At the r2SCAN+rVV10 level, a bilayer of MoSiGeN4 (N-Ge-N-Mo-N-Si-N from the bottom) on MoSiGeN4 (N-Si-N-Mo-N-Ge-N from the bottom) sliding from AbBcBbA BcCaCcB to AbBcBbA CaAbAaC stacking (sites lettered from the bottom, anions in capitals) (remark: not checked against measurements) shows a sliding barrier per area of 2.037 meV/Å², a peak interlayer shear stress of 611 MPa, a 2D elastic constant C11 of one layer of 524.8 N/m and a 2D elastic constant C12 of one layer of 157.8 N/m.

At the r2SCAN+rVV10 level, a bilayer of GaSe-type GaInS2 (S-In-Ga-S from the bottom) on GaSe-type GaInS2 (S-Ga-In-S from the bottom) sliding from AbbA BccB to AbbA CaaC stacking (sites labeled bottom to top, uppercase for anions and lowercase for cations) (remark: not checked against measurements) shows a sliding barrier per area of 1.206 meV/Å², a 2D elastic constant C11 of one layer of 77.9 N/m and a 2D elastic constant C12 of one layer of 22.3 N/m.